Computed values

When K2LiGaF6 (Fm-3m) is calculated with PET-MAD-S 1.6 (machine-learned potential), the mean phonon thermal conductivity κ_ph at a temperature of 300 K is 2.340 W m-1 K-1 and the average lattice thermal conductivity of the isotopically pure crystal at room temperature is 2.345 W m-1 K-1.
When KHI2 (C2/c) is calculated with LDA (remark: doubtful: it includes the strain energy of another functional's geometry), the formation energy from the elements is -0.99 eV per atom.
We ran LDA on Rb2Pb2S3 (C2/m) and found that its formation energy from the elements is -0.83 eV per atom.
When Ba2SrTl2AsP3 (Cm) (keeping the Ba2SrIn2AsP3 lattice) is calculated with r²SCAN, the mean nearest-neighbour distance is 2.832 Å and the ⟨d_NN⟩ (Tl site, 4-fold coordination) is 2.722 Å.
When BaFeSeO6 (P312) is calculated with r²SCAN+rVV10, the computed band-gap energy is 0.95 eV.
We ran r²SCAN on WCoPt (Imm2) (uniaxially strained by +2% along [010]) and found that its volume is 13.7 Å^3/atom.
We ran HSE06 on BaSn3O4 (P-62c) and found that its computed band-gap energy is 2.58 eV.
We ran PET-OMat-S (machine-learned potential) on Ta3Tl (P4/mmm) (under 1.5 GPa pressure) (remark: without LO-TO splitting) and found that its highest-frequency Γ mode without LO–TO splitting is 182 cm⁻¹.